First-principles data

Compound; System; Functional; Remark; ⁹¹Zr anisotropic hyperfine coupling constant b (A∥ = a + 2b) [MHz]
monoclinic ZrO2; fluorine–hydrogen defect pair (F_{O}–H_{i}), charge +1, spin 1/2, on the O site with 3 Zr at a mean 2.09 Å, about C1 symmetry, nucleus: Zr with 7 O at 2.08 to 2.25 Å, 3.25 Å from the atom with the most spin; r²SCAN on HSE06 geometries; "hardly checked against measurements for such a metal; this charge is never the stable one; the orbital term is left out, and may be large; the isotropic part lacks core polarization; in a test radical the isotropic part was over 25% off the all-electron value"; -4.82